- Hf4CoAg [P4/mmm], (110) surface, 4.5 Å film: DFT-PBEsol net moment 0.0 μB/atom
- YMn2Si [R3m]: DFT-r2SCAN density of states within about 0.2 eV of the Fermi level 0.695 states/eV per atom, mean Fermi velocity 2.632 10⁵ m/s
- Y$_{2}$Se$_{3}$ [C2/c], (010) face, film thickness 18.0 Å: DFT-HSE06 electron affinity 3.5 eV
- AlNaRb$_{2}$H$_{6}$ [Fm-3m], neutral H$_\text{i}$ defect, supercell of 40 atoms: PBEsol+D3(BJ) net spin moment of the cell 0.926 μB, largest spin moment on one atom 0.082 μB